Gd₃GaO₆ (Cmc2₁, no. 36) was studied in HSE06, on the structure from r2SCAN, of the electrons alone, at long wavelengths, where its HSE06 birefringence equals 0.032 and its HSE06 refractive index equals 1.951. AlTa2O6 (P42/mnm) was studied in HSE06, on the structure from r2SCAN, of the electrons alone, at long wavelengths, where its HSE06 birefringence equals 0.819 and its HSE06 refractive index equals 2.428. chalcopyrite BeSiAs₂ was studied in HSE06, on the structure from r2SCAN+rVV10, of the electrons alone, at long wavelengths, where its HSE06 birefringence equals 0.013 and its HSE06 refractive index equals 3.048. Within HSE06, on the structure from r2SCAN+rVV10, of the electrons alone, at long wavelengths, BaBS₃ (P1, no. 1) is found to have a HSE06 birefringence of 0.328 and a HSE06 refractive index of 2.062.